{"formula": "(010) BRh₂ surface", "sg": "#62", "case": "d_slab = 3.8 Å", "xc": "DFT (PBEsol)", "work function [eV]": 4.90}